Formula & System & Functional & Remark & ⁷¹Ga C_Q [MHz] & Quadrupolar asymmetry parameter η$_Q$ \\
\hline
reduced-density amorphous InGaZnO$_4$ (ρ = 5.24 g cm⁻³) & Ga atom (bonded to 5 O; 3.09 Å from the defect) at interstitial H (charge -1; as H on metal; nearest metals Ga at 1.6 Å, In at 2.0 Å, Ga at 2.9 Å, Ga at 3.1 Å and Ga at 3.1 Å) & r²SCAN & such values missed their lab check; a learned potential made the glass; usually not the lowest form at this charge & 17.2 & 0.62 \\